Computed values

crystal & symmetry & case & method & W_ad on Fe(001) (MLIP energies and geometry, not DFT-relaxed) [J/m²] \\
\hline
manganese indium nitride (Mn7InN2) & P4/mmm & partner: Fe(001), face: (0 0 1) & a learned potential, on a structure that it relaxed and DFT didn't & 3.50 \\